DFT results

Fe₂B₂O₅ (iron pyroborate) (P-1, No. 2) / PBE+D3 (remark: D3 may have made this false) / mean atomic volume: 10 A^3/atom